First-principles data

rev-vdW-DF2 gives NbVO5 (Cm) an average electron effective mass of 1.31 m_e. rVV10 gives ordered PbS₀.₂₅Se₀.₂₅Te₀.₅ (#6) a density ρ of 7.456 g/cm^3, a mean nearest-neighbour distance of 3.007 Å, a lattice parameter a of 4.583 Å, a b-axis lattice constant of 4.500 Å, a cell parameter along the c axis of 12.91 Å and a conventional unit cell angle β of 90.50 deg. GGA-PBE predicts that TlGeI3 (Cmcm) (remark: doubtful) has an average electron effective mass of 0.33 m_e. r²SCAN gives Pb₃HfZr₂Se₉ (#156) a calculated band gap Eg of 0.41 eV. TPSS predicts that ordered Sc₀.₅Al₀.₅N (#164) (remark: doubtful: it includes the strain energy of another functional's geometry) has a formation energy per atom of -1.60 eV atom⁻¹. GGA-PBE predicts that VSSe (#187) ((0001) biaxial strain, ε = +2%) has a magnetic moment of 0.25 μ_B/atom. GGA-PBE predicts that ZrVW (#74) ((010) biaxial strain, ε = -1.2%) has a lattice parameter a of 5.246 Å, a b-axis lattice constant of 5.400 Å, a cell parameter along the c axis of 7.390 Å, a density ρ of 10.34 g/cm^3, a mean nearest-neighbour distance of 2.776 Å and a d_min(Zr–first shell) of 3.067 Å. LDA gives Ni₂Cu₅ (#166) ((0001) biaxial strain, ε = -2.4%) an out-of-plane strain normal to (0001) of 1.712 %.